ordered PbHf0.5Ti0.5O3 [Imm2]
functional: DFT (PBEsol)
computed band gap: 2.31 eV

2H delafossite CuInO2, at a pressure of 3 GPa
functional: DFT (PBEsol)
computed lowest direct bandgap: 0.635 eV

Si4TaTi3 [Pmmm], at a pressure of 3 GPa
functional: RPBE
density of states within about 0.2 eV of the Fermi energy: 0.580 states/eV per atom

InGaN2 [P-4m2]
functional: SevenNet-l3i5 (machine-learned potential)
lowest optical-branch frequency at the BZ center (negative for an imaginary mode): 146.9 cm-1